Calculated properties

Hf3AsPS3 [P-6] / optB88-vdW (remark: doubtful: the cell and its end members may not have kept one structure) / excess enthalpy over a mechanical mixture of P-62m Hf3As2S3 and P-62m Hf3P2S3 -0.884 meV per atom
Sn2S3Se [P3m1], neutral S-on-Se antisite (site 1 of 2), 36-atom cell / PBE0@PBE / theoretical largest Eg near the Fermi energy 2.000 eV / theoretical energy separation between the highest filled and lowest empty states 2.000 eV
TiCrSi2 [Imm2], (100) surface, 4.4 Å film / PBEsol (remark: doubtful) / avg. NN distance rNN 2.375 Å / slab thickness d between the centres of the outermost atoms 3.175 Å / shortest nearest-neighbor distance 2.031 Å
Sc2In2AlN5 [Imm2], O-on-N substitution (next to 2 Al and 4 In), 20% O / PBE / a 3.184 Å / cell parameter along the b axis 4.522 Å / lattice constant c 16.75 Å / average distance from the impurity site to the 6 nearest atoms 2.366 Å / ΔV/V (per-atom volumes) 3.997 %
MgMnN2 [I-42d], (110) surface plane, 6.4 Å film / MACE-MPA-0 (machine-learned potential) / surface energy per unit area 1.10 J m⁻²
beta-lithium antimonide, neutral Li vacancy (next to 8 Li), 64-atom cell / PBEsol / theoretical largest Eg near the Fermi energy 0.739 eV / theoretical energy separation between the highest filled and lowest empty states 0.000 eV; vs experimental value: undoped Li3Sb (β, Fm-3m): band gap 1.25 eV
MnPS3 [C2/m] / LDA (remark: not the ground state) / net spin moment 0.99 μ_B/atom
GeCSi6 [Cm], (010) surface plane, 7.3 Å film / LDA / workfunction 4.98 eV